1. V3CrRu4 (space group Im-3m): DFT (r2SCAN) (remark: doubtful: the cell and its end members may not have kept one structure) excess enthalpy over a mechanical mixture of Pm-3m VRu and Pm-3m CrRu -66.45 meV per atom